{"compound": "MnPd3", "space_group": "P63/mmc", "method": "DFT-PBEsol", "D(E) averaged from about 0.4 eV below to about 0.4 eV above EF [states/eV per atom]": 1.054, "spin polarisation near the Fermi level [%]": 13.68, "largest on-site spin moment [μB]": 3.941, "experiment": "MnPd3 (phase not stated): ordered moment 4 μB (for Mn, neutron diffraction)"}
{"compound": "Ca2Al3Si4", "space_group": "P21", "system": "V_Al⁰ (7-fold site), 36-atom cell, from the pure elements", "method": "SevenNet-l3i5 (machine-learned potential)", "defect formation energy [eV]": 0.0}
{"compound": "K3H2GeNO3", "space_group": "P-1", "method": "evGW0@r²SCAN", "computed largest Eg near the Fermi energy [eV]": 5.860, "computed E_gap (HOMO-LUMO) [eV]": 5.860}
{"compound": "Mg3Y2Cu", "space_group": "R-3m", "system": "Sc_Y, 1 in 8", "method": "SG4", "substitutional energy [eV]": 0.2}
{"compound": "WMo5N6", "space_group": "R32", "system": "V_Mo⁰ (site 1 of 3), 48-atom cell, from the pure elements", "method": "DFT (LDA)", "remark": "doubtful: it includes the strain energy of another functional's geometry", "defect formation energy [eV]": -0.2}
{"compound": "AgCu2AlIn3", "space_group": "Amm2", "method": "DFT-PBEsol", "remark": "doubtful: the cell and its end members may not have kept one structure", "energy relative to the composition-weighted average of AgCu2Al4 and AgCu2In4 in their I4mm forms [meV/atom]": 39.99}
{"compound": "LiSbS2", "space_group": "R-3", "system": "neutral S vacancy (5-fold site), 48-atom cell, from the pure elements", "method": "DFT-r2SCAN", "defect formation energy [eV]": 1.8}
{"compound": "PtPd4InGe", "space_group": "P4/mmm", "system": "Pd_Ge⁰, 28-atom cell, from the pure elements", "method": "DFT-PBEsol", "defect formation energy [eV]": 3.7}
{"compound": "Al4Zr2C5", "space_group": "R-3m", "system": "La substituting for Zr, 1 in 8", "method": "DFT-PBEsol", "substitutional energy [eV]": 3.7}
{"compound": "(010)-oriented La2PtSi2 surface", "space_group": "C2/m", "system": "4.3 Å film", "method": "DFT-PBEsol", "work function Φ [eV]": 2.5}
{"compound": "ScSiSe3", "system": "Ge_Si in a sheet, 1 in 8", "method": "r²SCAN+D3(BJ)", "VBM depth below vacuum [eV]": 6.5}
{"compound": "CaCuBi", "space_group": "P63mc", "system": "Te_Bi, 1 in 8", "method": "DFT-PBEsol", "a-axis lattice constant [Å]": 4.584, "c-axis lattice parameter [Å]": 7.574, "mean dopant-site bond length (CN = 10) [Å]": 3.141, "change in average atomic volume [%]": 0.123}
{"compound": "Ba2ZnAl", "space_group": "R3m", "method": "DFT (LDA)", "remark": "doubtful: it includes the strain energy of another functional's geometry", "formation energy [eV atom⁻¹]": -0.1}
{"compound": "DyFe4Cu3O12", "space_group": "Im-3", "method": "DFT-r2SCAN", "D(E) averaged from about 0.4 eV below to about 0.4 eV above EF [states/eV per atom]": 0.489, "spin polarisation near the Fermi level [%]": -46.78, "largest on-site spin moment [μB]": 4.873}
{"compound": "(110)-oriented NbIr4Al5 surface", "space_group": "P4/mmm", "system": "6.3 Å film", "method": "optB88-vdW", "work function Φ [eV]": 5.1}
{"compound": "delta-AuSn", "system": "As_Au, 1 in 16", "method": "PET-OMat-S (machine-learned potential)", "substitutional energy [eV]": 0.9}
{"compound": "(010)-oriented CrIr5 surface", "space_group": "Cmmm", "system": "17.0 Å film", "method": "MACE-MPA-0 (machine-learned potential)", "surface energy γ [J/m2]": 2.6}
{"compound": "wakefieldite (yttrium orthovanadate)", "method": "DFT-PBEsol", "a-axis lattice constant [Å]": 7.108, "c-axis lattice parameter [Å]": 6.246, "mass per unit volume [g/cm³]": 4.290, "average nearest-neighbour interatomic distance [Å]": 1.806, "mean nearest-neighbour (NN) distance of vanadium for a coordination number of 4 [Å]": 1.710, "experiment": "a = 7.119, c = 6.29 Å (single crystal, 300 K), density 4.22 g/cm³ (298 K)"}
{"compound": "Cu2CoRhAl7", "space_group": "C2", "method": "MS-PBEl", "remark": "doubtful: it includes the strain energy of another functional's geometry", "formation energy [eV atom⁻¹]": -0.4}
{"compound": "V3Mn", "space_group": "Pm-3n", "method": "DFT-r2SCAN", "D(E) averaged from about 0.4 eV below to about 0.4 eV above EF [states/eV per atom]": 1.057}
{"compound": "Y2ZnAl", "space_group": "Amm2", "system": "Zn_Al⁰, 24-atom cell, from the pure elements", "method": "r²SCAN+D3(BJ)", "defect formation energy [eV]": 0.2}
{"compound": "K3CaHP2O8", "space_group": "C2/m", "method": "DFT-HSE06", "computed largest Eg near the Fermi energy [eV]": 6.851, "computed E_gap (HOMO-LUMO) [eV]": 6.851}
{"compound": "Ti12C3ON2", "space_group": "Cmm2", "method": "MACE-MPA-0 (machine-learned potential)", "cell volume per atom [Å³ per atom]": 13}
{"compound": "MgPbF6", "space_group": "R-3", "system": "(11-20) surface, 10.6 Å film", "method": "DFT-r2SCAN", "conduction band minimum below the vacuum level [eV]": 6.4}
{"compound": "Li", "system": "(0001) film, about 15 Å thick, with Ag for the outermost Li", "method": "DFT-r2SCAN", "work function Φ [eV]": 3.9}
{"compound": "ordered In0.25Ga0.75Se0.75S0.25", "space_group": "Pm", "system": "isolated sheet, 1 layer", "method": "r²SCAN+D4", "remark": "doubtful", "conduction band minimum below the vacuum level [eV]": 3.9}
{"compound": "Hf4InN", "space_group": "P2/m", "method": "DFT-HSE06", "remark": "doubtful: the average over energy may be far from the value at the Fermi level itself, and can even change the other way", "D(E) averaged from about 0.4 eV below to about 0.4 eV above EF [states/eV per atom]": 0.417}
{"compound": "CaSc2O4", "space_group": "Cmcm", "system": "Na substituting for Ca, 1 in 6", "method": "DFT-HSE06", "remark": "doubtful: it includes the strain energy of another functional's geometry", "substitutional energy [eV]": 5.6}
{"compound": "Zr3TiWSi3", "space_group": "P-6c2", "system": "Hf substituting for Zr, 1 in 12", "method": "r²SCAN-L", "remark": "doubtful: it includes the strain energy of another functional's geometry", "substitutional energy [eV]": 0.1}
{"compound": "rhombohedral Bi2Se3", "space_group": "R-3m", "system": "Al substituting for Bi, 1 in 14", "method": "optB86b-vdW", "remark": "doubtful: it includes the strain energy of another functional's geometry", "substitutional energy [eV]": -0.7}
{"compound": "(110)-oriented CrCo2Ge surface", "space_group": "Fm-3m", "system": "4.0 Å film", "method": "DFT-PBEsol", "surface energy γ [J/m2]": 2.1}
{"compound": "Ga3Al2P4Sb", "space_group": "Cm", "system": "Mg substituting for Al (next to 4 P), 1 in 6", "method": "DFT (LDA)", "remark": "doubtful: it includes the strain energy of another functional's geometry", "substitutional energy [eV]": 0.5}